Simulation summary

DFT-r2SCAN gives the (100) surface of Fe7Ge3 [C2/m] a work function of 4.4 eV. r2SCAN+rVV10 predicts that the (310) surface of Y5SiTe4 [I4/m] has a work function of 3.2 eV. DFT-r2SCAN predicts that the (100) facet of MoSi2-type CuHf2 has a work function of 3.6 eV. DFT-r2SCAN gives the (021) facet of orthorhombic HSiY [Cmcm] a work function of 4.3 eV. DFT-r2SCAN gives the (0001) facet of 3R-Ni7Pr2 a work function of 2.8 eV. DFT-r2SCAN predicts that the (301) facet of tetragonal intermetallic NdCd6 [I4/mmm] has a work function of 4.0 eV. DFT-r2SCAN gives the (10-14) facet of rhombohedral yttrium oxide YO [R-3m] a work function of 3.8 eV. DFT-r2SCAN gives the (101) surface of BaMg4Si3 [P4/mmm] a work function of 2.2 eV. DFT-r2SCAN predicts that the (110) facet of tetragonal titanium tantalum carbide TiTaC2 [P4/mmm] has a work function of 3.8 eV. DFT-r2SCAN gives the (110) facet of cubic intermetallic VCo [Pm-3m] a work function of 4.4 eV. DFT-r2SCAN predicts that the (110) facet of orthorhombic thulium palladium silicide TmPd2Si [Pnma] has a work function of 4.2 eV. r2SCAN+D4 gives the (0001) facet of rhombohedral Sb10Se3 [R-3m] a work function of 4.2 eV. DFT-r2SCAN predicts that the (10-14) facet of rhombohedral titanium platinum nitride Ti3PtN [R-3c] has a work function of 2.8 eV. DFT-r2SCAN gives the (121) facet of orthorhombic intermetallic La3Mn4Sn4 [Immm] a work function of 3.6 eV. DFT-r2SCAN gives the (100) facet of orthorhombic intermetallic Ti3Zn2Ga [Cmmm] a work function of 4.0 eV. r2SCAN+rVV10 gives the (001) facet of tetragonal scandium gallium antimonide Sc5Ga2Sb [I4/mcm] a work function of 3.9 eV. DFT-r2SCAN predicts that the (001) facet of tetragonal intermetallic Li2IrIn8 [P4/mmm] has a work function of 4.1 eV. DFT-r2SCAN predicts that the (10-10) facet of hexagonal yttrium aluminum nitride Y3AlN2 [P63/mmc] has a work function of 2.6 eV. DFT-r2SCAN gives the (20-1) facet of monoclinic hafnium nickel silicide Hf2Ni2Si3 [C2/m] (treated as non-magnetic) a work function of 4.4 eV. DFT-r2SCAN gives the (10-10) surface of ReIr3 [P63/mmc] a work function of 5.4 eV. DFT-r2SCAN gives the (301) surface of CoPt8 [I4/mmm] a work function of 5.5 eV. DFT-r2SCAN gives the (010) facet of orthorhombic zirconium copper germanide Zr2CuGe4 [Cmcm] a work function of 4.2 eV. DFT-r2SCAN predicts that the (10-12) facet of hexagonal titanium vanadium boride TiVB4 [P6/mmm] has a work function of 4.5 eV. r2SCAN+rVV10 predicts that the (10-17) facet of rhombohedral SbSn5Te4 [R-3m] has a work function of 4.5 eV. DFT-r2SCAN gives the (11-22) facet of trigonal zirconium oxide Zr2O [P312] a work function of 3.5 eV. DFT-r2SCAN predicts that the (100) facet of orthorhombic intermetallic Mg3Au2Zn [Cmmm] has a work function of 4.0 eV. DFT-r2SCAN gives the (0001) facet of rhombohedral tin telluride Sn2Te5 [R-3m] a work function of 4.9 eV. DFT-r2SCAN gives the (110) facet of tetragonal lanthanum aluminum germanide LaAlGe [I41md] a work function of 3.6 eV. DFT-r2SCAN predicts that the (010) facet of orthorhombic CuGeSi2Sr2 [Fmmm] has a work function of 2.2 eV. DFT-r2SCAN predicts that the (10-10) surface of Sc2BiSe [P63/mmc] has a work function of 3.9 eV. r2SCAN+rVV10 predicts that the (112) facet of tetragonal intermetallic NdZnBi2 [P4/nmm] has a work function of 4.1 eV. DFT-r2SCAN gives the (100) surface of MnFe3 [Pm-3n] a work function of 4.1 eV.